crystal & symmetry & theory & Sommerfeld coefficient γ in r2SCAN, with any correction for spin-orbit coupling [mJ/(mol K²)] & superconducting temperature by anisotropic Eliashberg theory in r2SCAN, with any correction for spin-orbit coupling [K] & electron-phonon coupling λ & superconducting temperature by isotropic Eliashberg theory [K] & spread of the superconducting gap over the Fermi surface in r2SCAN, with any correction for spin-orbit coupling [%] & London penetration depth without defects [nm] \\
\hline
Hf$_{5}$In & Cmmm, No. 65 & Eliashberg theory (on r²SCAN's linear response, with PBEsol's spin-orbit correction) & 36.87 & 8.0 & 1.01 & 7.2 & 57 & 91 \\